With optB88-vdW//r2SCAN+rVV10, we obtain for the reaction O-H* + MoO2Cl2 → O-MoO2Cl* + HCl at a full inhibitor layer of butyltrihydroxysilane (bound by Si(nBu)(OH)3 + OH* → SiC4H11O3* + H2O; 3.6 per nm²), less one molecule per cell, on a-Al₂O₃ (7.2 OH/nm²) (lateral cell area: 1.11 nm²) (remark: not checked against measurements; an unconfirmed saddle; one patch of a glass that a learned potential made; the slab has a lower form) a TS energy relative to separated reactants of -0.87 eV and an activation energy from the adsorbed state of 0.21 eV. With ωB97M-V//r2SCAN+rVV10, we obtain for the reaction O-[C8H11O2Si]* + MoO2Cl2 → O-MoOCl2(O[C8H11O2Si])* at a full inhibitor layer of trimethoxy(phenyl)silane (bound by SiPh(OMe)3 + H* → SiC8H11O2* + CH4O; 2.1 per nm²), less one molecule per cell, on a-SiO₂ (4.1 OH/nm²) (lateral cell area: 1.45 nm²) (remark: not checked against measurements; one patch of a glass that a learned potential made; the reference layer relaxed to a lower form; the slab has a lower form) a TS energy relative to separated reactants of 0.91 eV, an activation energy from the adsorbed state of 1.93 eV and a reaction energy with the products still adsorbed, referenced to the separated reactants of -0.07 eV. With rev-vdW-DF2//r2SCAN+rVV10, we obtain for the reaction N-H* + HfCp2Cl2 → N-Hf(C5H5)2Cl* + HCl (HfCp2Cl2 = dichlorobis(cyclopentadienyl)hafnium) at a full inhibitor layer of acetylacetone (enol) (bound by Hacac + NH2* → C5H7O2* + NH3; 3.4 per nm²), less one molecule per cell, on amorphous Si3N4 with 4.3 NH2 and 4.3 NH per nm² (1.16 nm² cell) (remark: not checked against measurements; from a constrained structure, not a true saddle; its edge-sharing tetrahedra may be unusually reactive; one patch of a glass that a learned potential made; the products lie above the transition state; the slab has a lower form) a TS energy relative to separated reactants of 1.91 eV and a change in transition-state energy on inhibition, inhibited minus uninhibited, most favourable site on each surface of 1.86 eV. With r2SCAN+rVV10, we obtain for the reaction [C4H12NSi]* + HfCp(NMe2)3 → NMe2* + [C4H12NSi]Hf(C5H5)(NMe2)2* (HfCp(NMe2)3 = (cyclopentadienyl)tris(dimethylamido)hafnium) at a full inhibitor layer of bis(dimethylamino)dimethylsilane (bound by SiMe2(NMe2)2 → SiC4H12N* + C2H6N*; 1.3 per nm²) on clean tungsten (110) surface (lateral cell area: 1.48 nm²) (remark: not checked against measurements; from a constrained structure, not a true saddle) a TS energy relative to separated reactants of 3.18 eV and an activation energy from the adsorbed state of 3.94 eV. Calculations on the reaction SiH2(NEt2)2 → C8H21N2Si* + H* (by C-H scission; SiH2(NEt2)2 = bis(diethylamino)silane) at a full inhibitor layer of (dimethylamino)trimethylsilane (bound by SiMe3(NMe2) → SiC5H14N* + ½ H2; 1.9 per nm²) on clean ruthenium (0001) surface (lateral cell area: 1.57 nm²) with optB88-vdW//r2SCAN+rVV10 (remark: not checked against measurements; an unconfirmed saddle; the inhibitors move aside, over an unknown barrier) yield a TS energy relative to separated reactants of 0.17 eV, an activation energy from the adsorbed state of 0.87 eV and a change in transition-state energy on inhibition, inhibited minus uninhibited, most favourable site on each surface of 2.97 eV.